Computed values

Sr (0001) deposited on Li2CeN2 (0001); r²SCAN+rVV10 with HSE06 band edges (remark: this method failed a lab check: a barrier's change between two metals on one substrate); n-SBH 1.30 eV; p-SBH 1.37 eV
Au (111) deposited on NiBr2 (0001); r²SCAN+rVV10 with HSE06 band edges (remark: this method failed a lab check: a barrier's change between two metals on one substrate); n-SBH 1.21 eV; p-SBH 2.07 eV
AlIr gate on amorphous HfO2; r2SCAN (remark: a learned potential made the glass; this method failed a lab check: effective work function on HfO₂); metal gate effective work function 3.93 eV
YCu5 (0001) with a Pt (111) overlayer; r²SCAN+rVV10; interfacial work of separation 4.96 J/m2; shortest distance across the interface 2.60 Å; junction contact potential 1.61 eV
F-43m NbFeSb(110) on Fm-3m HfO2(110); r²SCAN+rVV10; interfacial work of separation 1.84 J/m2; shortest distance across the interface 1.99 Å; interface dipole Δ 1.33 eV
Im-3m Na(110) on P63/mmc AuSn(10-11), fit 2; r²SCAN+rVV10; interfacial work of separation 1.48 J/m2; shortest distance across the interface 2.94 Å; junction contact potential -1.75 eV
Pnma SnSe(100) on Fmmm Cs2P3(001); r²SCAN+rVV10; interfacial work of separation 0.235 J/m2; shortest distance across the interface 3.80 Å; interface dipole Δ 2.09 eV
hexagonal MoS2 (0001) with a Bi2SiO5 (110) overlayer; r²SCAN+rVV10; interfacial work of separation 0.257 J/m2; shortest distance across the interface 3.07 Å; interface dipole Δ -0.359 eV
In0.9375Al0.0625As0.875Sb0.125–In0.5Al0.5As0.4375Sb0.5625 heterointerface (substrate: GaSb(001)); HSE06 + SOC; CBM of In0.5Al0.5As0.4375Sb0.5625 relative to In0.9375Al0.0625As0.875Sb0.125 0.831 eV; VBM of In0.9375Al0.0625As0.875Sb0.125 relative to In0.5Al0.5As0.4375Sb0.5625 -0.0778 eV; computed band gap of In0.9375Al0.0625As0.875Sb0.125 0.250 eV; computed band gap of In0.5Al0.5As0.4375Sb0.5625 1.00 eV
cesium fluorosulfinate (P21/m); r²SCAN+rVV10; ΔEf -1.96 eV/atom
Sr2Ge (001)/BeO (10-10) heterostructure; r²SCAN+rVV10 with HSE06 band edges; VBM of Sr2Ge relative to BeO 5.23 eV; CBM of Sr2Ge relative to BeO -3.58 eV
Ba4As2O (001) with a BeTe (110) overlayer; r²SCAN+rVV10; interfacial work of separation 0.403 J/m2; shortest distance across the interface 2.10 Å; interface dipole Δ 0.985 eV
Im-3m Ta(111) on P-3m1 AgScSe2(10-12); r²SCAN+rVV10 with HSE06 band edges (remark: this method failed a lab check: a barrier's change between two metals on one substrate); n-SBH 0.386 eV; p-SBH 0.964 eV
InBO3 (10-11) with a tetragonal MoO2 (101) overlayer, fit 2; r²SCAN+rVV10 (remark: this method failed a lab check: work of separation); interfacial work of separation 1.64 J/m2
P-3m1 Ge2Sb2Te5(0001) on C2/c SrSiO3(10-1); r²SCAN+rVV10 with HSE06 band edges; VBM of Ge2Sb2Te5 relative to SrSiO3 3.45 eV; CBM of Ge2Sb2Te5 relative to SrSiO3 -2.67 eV
RbLuS2 (0001) with a Be2C (111) overlayer; r²SCAN+rVV10; interfacial work of separation 0.201 J/m2; shortest distance across the interface 3.36 Å; interface dipole Δ 0.419 eV
P21/c Ba2Bi2O5(100) on Fm-3m NaCl(100); r²SCAN+rVV10 with HSE06 band edges; VBM of Ba2Bi2O5 relative to NaCl 2.17 eV; CBM of Ba2Bi2O5 relative to NaCl -1.79 eV
MnS (100)/SrCl2 (111) heterostructure, fit 3; r²SCAN+rVV10 with HSE06 band edges; VBM of MnS relative to SrCl2 2.88 eV; CBM of MnS relative to SrCl2 -0.952 eV
R-3m PtTe(0001) on P6/mmm ZrB2(11-20); r²SCAN+rVV10; interfacial work of separation 1.85 J/m2; shortest distance across the interface 2.27 Å; junction contact potential 0.784 eV
Fe3Al2Si3 (001) with a hexagonal La (0001) overlayer; r²SCAN+rVV10 (remark: this method failed a lab check: work of separation); interfacial work of separation 3.27 J/m2
In0.125Al0.6875Ga0.1875As–In0.25Ga0.75As0.0625P0.9375 heterointerface (substrate: In0.3125Al0.6875P(001)); HSE06 + SOC; CBM of In0.25Ga0.75As0.0625P0.9375 relative to In0.125Al0.6875Ga0.1875As 0.139 eV; VBM of In0.125Al0.6875Ga0.1875As relative to In0.25Ga0.75As0.0625P0.9375 0.145 eV; computed band gap of In0.125Al0.6875Ga0.1875As 1.78 eV; computed band gap of In0.25Ga0.75As0.0625P0.9375 2.07 eV
TiO2 (110) [P42/mnm]/InAs (110) heterostructure; r²SCAN+rVV10 with HSE06 band edges; VBM of TiO2 relative to InAs -1.87 eV; CBM of TiO2 relative to InAs 1.22 eV
Ba3V2O8 (0001) with a Ho (0001) overlayer; r²SCAN+rVV10 (remark: this method failed a lab check: work of separation); interfacial work of separation 1.42 J/m2
monolayer WSSe (S side down) on Zr(0001); r²SCAN+rVV10 (remark: the sheet didn't stay whole); rigid work of separation 2.75 J/m2; out-of-plane spacing between the 2D layer and the electrode 1.81 Å; contact work function 4.38 eV; sheet-induced vacuum level shift -0.458 eV